Simulation summary

conversion of the ring species cyclo[CCHCHCHCHCH]* to cyclo[CCCHCHCHCH]* with release of H* onto Ru(0001)
functional: optB88-vdW//rev-vdW-DF2
remark: not checked against measurements
energy of reaction with all species adsorbed separately: 0.29 eV

AlN (10-10) surface, otherwise clean, reaction In(CH3)3(g) + NH2* → NH(In(CH3)2)* + CH4(g) (exchange with a surface group; the two bonds swap partners) at a surface Al atom, a neighbouring N bears H, 1.23 nm² cell
functional: r2SCAN+rVV10
remark: not checked against measurements; other bonds change too; the reference surface relaxed to a lower form; the surface rearranged as it relaxed
reverse reaction barrier relative to the adsorbed product state: 1.27 eV

180° domain wall on (010) in ferroelectric orthorhombic Pca2_1 HfO2 with Al substituted for Hf at the wall, with the tetragonal pattern reversed and the polar layers in register, which is locally Pbca, charge -1, defect at (0, 0, 0) of the non-polar parent's cell, one defect per 53 Å² of wall, wall moving with oxygen staying in its cation tetrahedron
functional: r2SCAN on r2SCAN+rVV10 geometries
remark: not checked against measurements
barrier to domain-wall motion in the defect-free reference, same wall area: 2.063 eV

4H-carborundum, point defect Ir(i), net spin 1 μB at charge 0 and 0 μB at charge -1
functional: DD-r2SCAN
remark: such values missed their lab check
ΔE_rel at q = 0, initial geometry q = -1: 0.53 eV
Huang–Rhys factor for lattice relaxation after the charge-state change -1 → 0, evaluated in charge state 0: 17
effective phonon energy at charge 0, 0/-1 configuration coordinate: 27 meV
ΔE_rel at q = -1, initial geometry q = 0: 0.58 eV
Huang–Rhys factor for lattice relaxation after the charge-state change 0 → -1, evaluated in charge state -1: 18
effective phonon energy at charge -1, 0/-1 configuration coordinate: 28 meV